We ran RPBE on diffusion of zirconium along the Σ5 (310)[001] symmetrical tilt grain boundary in body-centered cubic molybdenum (remark: the same calculation in r2SCAN missed its lab check) and found that its relative energy of substitutional Zr, referenced to the most stable Zr state there is 0.00 eV, its energy of the Zr_Mo–v_Mo pair above the most favourable Zr configuration there is 0.91 eV and its ΔE_int for Zr (interstitial or interstitialcy, relative to the most stable Zr state there) is 1.92 eV.
We ran GGA-PBEsol on Zr atom migration along the coincidence-matched Ir(111)/TiN(111) heterointerface with Ti-terminated TiN (lattices matched 16:13 by surface cells, in-plane rotation 13.9°, TiN lattice strained to fit by 0.8% and 0.8%) (remark: the same calculation in r2SCAN missed its lab check; an idealized interface) and found that its relative energy of substitutional Zr, referenced to the most stable Zr state there is 0.00 eV.